Computed values

Within r²SCAN, tetragonal Mg3Si2 (P4/mbm) is found to have a volume of 19.0 Å³/atom.